Calculated properties

Zr2Ti2BiAs (I4mm) by r²SCAN => states at the Fermi level per eV per atom of its element (Zr 4d) 0.56, states at the Fermi level per eV per atom of its element (Ti 3d) 1.00, states at the Fermi level per eV per atom of its element (Bi 6s) 0.004, states at the Fermi level per eV per atom of its element (Bi 6p) 0.052, states at the Fermi level per eV per atom of its element (As 4s) 0.007, states at the Fermi level per eV per atom of its element (As 4p) 0.055
Ga2Zn (I4/mmm) by r²SCAN => states at the Fermi level per eV per atom of its element (Zn 3d) 0.010, states at the Fermi level per eV per atom of its element (Ga 4s) 0.13, states at the Fermi level per eV per atom of its element (Ga 4p) 0.28
Pt4HfScGe2 (Amm2) by r²SCAN => states at the Fermi level per eV per atom of its element (Sc 3d) 0.29, states at the Fermi level per eV per atom of its element (Hf 5d) 0.37, states at the Fermi level per eV per atom of its element (Pt 5d) 0.17, states at the Fermi level per eV per atom of its element (Ge 4s) 0.019, states at the Fermi level per eV per atom of its element (Ge 4p) 0.29
MoV6Ge (Cmmm) by r²SCAN => states at the Fermi level per eV per atom of its element (V 3d) 0.92, states at the Fermi level per eV per atom of its element (Mo 4d) 0.23, states at the Fermi level per eV per atom of its element (Ge 4s) 0.033, states at the Fermi level per eV per atom of its element (Ge 4p) 0.14
Pd3Fe (Imm2) by r²SCAN => states at the Fermi level per eV per atom of its element (Fe 3d) 0.61, states at the Fermi level per eV per atom of its element (Pd 4d) 0.33
Cr2Ru3Rh4 (P-1) by r²SCAN => states at the Fermi level per eV per atom of its element (Cr 3d) 0.79, states at the Fermi level per eV per atom of its element (Ru 4d) 0.89, states at the Fermi level per eV per atom of its element (Rh 4d) 0.79
Zn5La6Sb (Cmmm) by r²SCAN => states at the Fermi level per eV per atom of its element (La 5d) 1.24, states at the Fermi level per eV per atom of its element (La 4f) 0.11, states at the Fermi level per eV per atom of its element (Zn 3d) 0.014, states at the Fermi level per eV per atom of its element (Sb 5s) 0.021, states at the Fermi level per eV per atom of its element (Sb 5p) 0.18
Al3NiSc (P2_1/m) by r²SCAN => states at the Fermi level per eV per atom of its element (Sc 3d) 0.78, states at the Fermi level per eV per atom of its element (Ni 3d) 0.32, states at the Fermi level per eV per atom of its element (Al 3p) 0.24
Ni4BaAs2 (Cmmm) by r²SCAN => states at the Fermi level per eV per atom of its element (Ba 5d) 0.28, states at the Fermi level per eV per atom of its element (Ni 3d) 0.98, states at the Fermi level per eV per atom of its element (As 4s) 0.024, states at the Fermi level per eV per atom of its element (As 4p) 0.41
Y6Ge2Te3Se (C2/m) by r²SCAN+rVV10 => states at the Fermi level per eV per atom of its element (Y 4d) 0.55, states at the Fermi level per eV per atom of its element (Ge 4s) 0.003, states at the Fermi level per eV per atom of its element (Ge 4p) 0.092, states at the Fermi level per eV per atom of its element (Te 5s) 0.003, states at the Fermi level per eV per atom of its element (Te 5p) 0.072, states at the Fermi level per eV per atom of its element (Se 4p) 0.049
ZnIr3Sr2Si4 (P-4m2) by r²SCAN => states at the Fermi level per eV per atom of its element (Sr 4d) 0.51, states at the Fermi level per eV per atom of its element (Ir 5d) 0.67, states at the Fermi level per eV per atom of its element (Zn 3d) 0.023, states at the Fermi level per eV per atom of its element (Si 3p) 0.48
SrYMgIn (F-43m) by r²SCAN => states at the Fermi level per eV per atom of its element (Sr 4d) 0.76, states at the Fermi level per eV per atom of its element (Y 4d) 0.95, states at the Fermi level per eV per atom of its element (In 5s) 0.025, states at the Fermi level per eV per atom of its element (In 5p) 0.11